| formula | symmetry | case | functional | remark | result |
|---|---|---|---|---|---|
| rock-salt LaTe | Fm-3m | (110) surface, ending in half a plane of LaTe over LaTe | r²SCAN+rVV10 | - | surface energy 0.83 J/m2 |
| Bi5O7(NO3) | P2_1/c, no. 14 | interstitial H atom (H_i) | r²SCAN with HSE06 band edges | - | number of unpaired electrons per defect of charge +1 0.00; number of unpaired electrons per defect of charge 0 1; number of unpaired electrons per defect of charge -1 0.00 |
| Sr2CoSi2O7 | P-421m | (110) surface, ending in Sr over 2 O, from the bulk band edges | r²SCAN+U | - | valence band maximum below the vacuum level 4.23 eV |
| MgF2 | Pbcn, no. 60 | Mg self-interstitial (Mg_i) | r²SCAN with HSE06 band edges | further charges may be stable | number of unpaired electrons per defect of charge +2 0.00; number of unpaired electrons per defect of charge +1 1 |